LDA gives Au2CdSiSe4 (No. 121) a theoretical band gap of 0.00 eV. r2SCAN gives ilmenite-type CaPbO3 (R-3) a volume of 14.5 Å³/atom. r2SCAN+SOC predicts that Nb4CN3 (No. 6) has a formation energy of -0.89 eV/atom. MS-PBEl gives Ba5Sb4 (barium antimonide) (No. 64) a volume of 42.2 Å³/atom.